Ba3ZnAs2O (space group P4/mmm) / MS-B86bl / average electron effective mass 0.50 m0
La3Sb2Te (space group P-3m1) / DFT (r2SCAN) / average volume per atom 35.0 Å³ per atom
CoRhNi4Zn2C2 (space group I4/mmm) / DFT-PBEsol / average volume per atom 10.6 Å³ per atom
EuAgAl3 (space group I4mm) / DFT-PBEsol / lowest Γ-point phonon frequency excluding acoustic modes (imaginary reported as negative) 86.40 cm-1